First-principles data

We ran r²SCAN ΔSCF on r²SCAN+rVV10 geometries on a Cl atom (bonded to Si and Co of the surface) of reacted PCl3 (split into P (on Co and Si), 2 × Cl (on Si) and Cl (on Co and Si)) on Si-terminated bare CoSi$_{2}$(111) surface (outermost trilayer Si-Co-Si) (adsorbed at a surface density of 0.91 × 10¹⁴ per cm²) (remark: its lab check passed, but had no case like this; other products may be lower) and found that its Cl 2p3/2 BE (vs. E$_{F}$, one-point calibration to experiment) is 199.14 eV. We ran DD-PBE0 on HSE06 geometries on Au on a lattice site paired with Li in an interstitial position in diamond cubic silicon in Fd-3m, No. 227 (charge -1, spin 1/2, about C1 symmetry, nucleus: Si with 4 Si at 2.36 to 2.37 Å, 3.86 Å from the atom with the most spin) and found that its N↑ − N↓ in the atom's Voronoi cell is 0.030 electrons. When the isolated Fe adatom on Re(0001) at an A step (square microfacet) is calculated with r²SCAN+rVV10, the energy at the lower step edge relative to the terrace is -0.832 eV. We ran PBE0-D3(BJ)/SMD//B3LYP-D4 on the aqueous cleavage of the Si-N bond of Si(OSiH3)(NH2)2-NHSiH3 (a cluster model of silicon oxynitride) by HF with H3PO4 (3 further explicit waters, etchant at 1 mol/L, its parts already together, associative path) (remark: this method missed its lab check) and found that its free energy ΔG of the fourth reaction intermediate referenced to infinitely separated reactants (adduct, 25 °C) is -104.4 kJ/mol, its Gibbs energy change from the separated reactants to the fifth transition state (Si–N bond rupture) at 25 °C is -69.3 kJ/mol and its G(product complex) − G(separated reactants) at 25 °C is -89.1 kJ/mol. We ran HSE06 hybrid DFT on a Cl dopant on a Te site paired with a Cd-site vacancy in sphalerite-type cadmium telluride (most stable geometry for each charge state) (remark: not checked against measurements) and found that its formation enthalpy change ΔH$_{f}$ of the defect (q = -1, E$_{F}$ = E$_{VBM}$) at -1.5% hydrostatic volumetric strain is -117 meV, its formation enthalpy change ΔH$_{f}$ of the defect (q = -1, E$_{F}$ = E$_{VBM}$) at +1.5% hydrostatic volumetric strain is 94 meV, its formation energy relative to the unstrained crystal at -2% biaxial strain in the (001) plane, most stable orientation, defect charge -1, Fermi energy at the valence band edge is -179 meV, its formation energy relative to the unstrained crystal at +2% biaxial strain in the (001) plane, most stable orientation, defect charge -1, Fermi energy at the valence band edge is -16 meV, its formation enthalpy change of the defect in charge state -1 with uniaxial loading along [110] to -1% strain, preferred orientation, Fermi energy at the valence-band edge is -75 meV and its formation enthalpy change of the defect in charge state -1 with uniaxial loading along [110] to +1% strain, preferred orientation, Fermi energy at the valence-band edge is -10 meV. We ran ωB97M-V//ωB97X-D3(BJ) on the protonolysis reaction Mo(CH$_{2}$CHCH$_{2}$)$_{4}$(g) + HI(g) → Mo(CH$_{2}$CHCH$_{2}$)$_{3}$I(g) + CH$_{3}$CHCH$_{2}$(g) and found that its Eckart tunnelling factor κ at 100 °C for the highest TS is 1.6, its Eckart tunnelling factor κ at 200 °C for the highest TS is 1.3, its Eckart tunnelling factor κ at 300 °C for the highest TS is 1.2 and its Eckart tunnelling factor κ at 400 °C for the highest TS is 1.2. We ran transition-state theory with Eckart tunneling on ωB97M-V//ωB97X-D3(BJ) on the gas-phase abstraction reaction of In(CH$_{3}$)$_{3}$ with NH$_{2}$ to give In(CH$_{2}$)(CH$_{3}$)$_{2}$ and NH$_{3}$ and found that its log10 k$_{HPL}$ at 100 °C (k in cm³/molecule/s) is -16.5, its log10 k$_{HPL}$ at 200 °C (k in cm³/molecule/s) is -16.0, its log10 k$_{HPL}$ at 300 °C (k in cm³/molecule/s) is -15.6 and its log10 k$_{HPL}$ at 400 °C (k in cm³/molecule/s) is -15.3. When a N dopant on an O site paired with a N dopant on an O site in theta-aluminium oxide (charge +1, spin 1/2, on the O site with 3 Al at a mean 1.79 Å and the O site with 3 Al at a mean 1.79 Å, about C2h symmetry, nucleus: O with 3 Al at 1.76 to 1.88 Å, 2.96 Å from the atom with the most spin, mean of 4 alike) is calculated with DD-PBE0 on HSE06 geometries (remark: this charge is never the stable one), the ¹⁷O A$_{iso}$ is -0.64 MHz, the anisotropic part b of the ¹⁷O hyperfine interaction (A∥ = a$_{iso}$ + 2b) is -1.14 MHz, the ¹⁷O quadrupole coupling constant is 2.77 MHz and the N↑ − N↓ in the atom's Voronoi cell is 0.005 electrons. When the band of the antisymmetric N-C stretch of CH3 bonded to N (mixed with the rock of CH3 bonded to N; one mode per cell) at the reacting site before the step O-H* + O-SiMe2(NMe2)* → (O)2SiMe2* + HNMe2 (earlier: SiMe2(NMe2)2 binds at O-H and loses NMe2 as HNMe2) on amorphous InGaZnO$_{4}$ slab bearing 6.9 OH per square nanometer of surface (supercell cross-section 1.2 nm²) is calculated with DFT (PBEsol) (remark: one small patch, and a learned potential made the glass), the average bond length for the stretching mode is 1.465 Å. When Mo on Al's site in wurtzite AlN in P63mc (net spin 0 μB at charge +3 and 1 μB at charge +2) is calculated with r²SCAN + one-dimensional multiphonon theory with HSE06 coupling (remark: other routes probably dominate; the repulsion is overstated; such values missed their lab check badly, and real capture can be far faster), the direct multiphonon-emission cross section for valence-band hole capture at 300 K, q = +2 is 9e-24 cm². When the reaction H2O → OH* + H* (dissociative adsorption) on clean (100) surface of TiN (periodic surface cell, 1.16 nm²) is calculated with RPBE//r²SCAN+rVV10 (remark: not checked against measurements), the energy of reaction from isolated reactants to product, at the best site identified is -0.43 eV. When the reaction NiCp(NO)* → Ni(NO)* + (Cp)* on Si-terminated NiSi2(111) precovered with 15.6 Ni per nm² (cell cross-section 1.15 nm^2) is calculated with r²SCAN+rVV10//rev-vdW-DF2 (remark: the same calculation in rev-vdW-DF2 missed its lab check on clean surfaces' barriers; the surface itself rearranges; the clean surface was searched harder than the layer; it binds differently on the clean surface), the transition-state destabilization relative to the clean surface, both energies referenced to the gas (positive = less stable) is -1.02 eV. When the reactant complex of the gas-phase ligand exchange Ni(EtCp)2 + Al(CH3)3 → Ni(EtCp)(CH3) + Al(EtCp)(CH3)2 (triplet state) is calculated with PW6B95-D3(BJ)//ωB97X-D3(BJ) (remark: not checked against measurements), the ΔH_298 with respect to the isolated reactants is -46.5 kJ/mol. When a Ba dopant on an In site in zincblende indium(III) phosphide in F-43m, No. 216 (charge state -1, free-carrier scattering neglected, defect concentration 1 × 10²⁰ cm⁻³) is calculated with r²SCAN + T-matrix and Boltzmann transport (remark: this method missed its lab check on dopants that give free carriers; the defect's scattering is probably a little low; rough, as an atom is too loosely held to be harmonic; its structure depends on the supercell's size), the 300 K lattice thermal conductivity with phonon MFPs boundary-limited to 20 nm is 3.58 W m⁻¹ K⁻¹, the 300 K lattice thermal conductivity with phonon MFPs boundary-limited to 100 nm is 7.41 W m⁻¹ K⁻¹ and the 300 K lattice thermal conductivity with phonon MFPs boundary-limited to 1000 nm is 12.3 W m⁻¹ K⁻¹. We ran B3LYP-D4/C-PCM on the second transition state in the aqueous cleavage of the Si-N bond of Si(OSiH3)2(NH2)-NHSiH3 (a cluster model of silicon oxynitride) by H2F3⁻ (3 further explicit waters, etchant at 1 mol/L, associative path; at this point: H transfer) and found that its internuclear distance of the scissile Si–N bond to the leaving group is 1.784 Å and its absolute value of the imaginary frequency is 421 1/cm. We ran r²SCAN-D4/SMD//B3LYP-D4 on the aqueous cleavage of the Si-O bond of SiF3-OSiH3 (a cluster model of SiO2) by HF (no further explicit waters, etchant at 1 mol/L, associative path) (remark: this method missed its lab check; the change with temperature is unreliable) and found that its per-bond log10 TST rate (rate in s⁻¹) for 1 M etchant at T = 80 °C is -1.8.